Task: estimate the DFT-HSE06 result for BiCaSr2O6 in C2/m.
Answer: sizes of the largest moments within atomic spheres (O) 0.54 μB

Q: What does r²SCAN+rVV10 give for AlYBa in Cmcm?
A: The field gradient Vzz (Ba) is -10.2 ×10²¹ V/m², the field gradient's asymmetry (Ba) is 0.50, the quadrupole coupling size (Ba) is 58.4 MHz, the highest NQR line (Ba) is 30.4 MHz, the field gradient Vzz (Y) is 5.73 ×10²¹ V/m² and the field gradient's asymmetry (Y) is 0.30.

Task: estimate the r²SCAN+rVV10 with HSE06 band edges result for P42/mnm ZnSb2O6(100) on P43212 Y2Ge2O7(001).
Answer: valence offset (film less substrate) -0.35 eV and conduction offset (film less substrate) -3.36 eV

Measurements on KVO3 (Pbcm) find a formation enthalpy of -1170 kJ/mol (orthorhombic).
Task: estimate the r²SCAN0 result for KVO3 (potassium vanadium trioxide) in Pbcm.
Answer: energy of formation -2.54 eV/atom